First-principles data

According to HSE06+D3(BJ), Ti$_3$PtS$_4$Se$_2$Te$_2$ (P1) (lattice parameters set to Sn$_3$PtS$_4$Se$_2$Te$_2$ values) (remark: doubtful: this method may have relaxed the cell to another structure than the given one) has a calculated smallest direct gap of 0.849 eV. At the TASK level, orthorhombic CsPbBr3 (Pnma) (+0.8% uniaxial strain along [010]) shows a calculated smallest direct gap of 4.505 eV.